First-principles data

Formula  Space group  System  Functional  Remark  Formation energy (EF = Eg/2) [eV]
LaTaO4  Cmc21  Ta on La's site, in the growth that favours it most  r2SCAN with HSE06 band edges  The perfect crystal gains by a distortion that a defect or a carrier set off in another calculation, so it is probably unstable at 0 K, and these numbers are for the undistorted form  -2.10
Cd2TeSe  P-4m2  selenium-on-cadmium antisite defect, growth conditions giving the lowest defect formation energy  r2SCAN+rVV10 with HSE06 band edges  further charges may be stable  1.82
fergusonite YNbO4  C2/c  erbium on the yttrium site, growth conditions giving the lowest defect formation energy  r2SCAN with HSE06 band edges  -  0.10
AuGaS2  Cc  gallium self-interstitial, growth conditions giving the lowest defect formation energy  r2SCAN with HSE06 band edges  -  3.04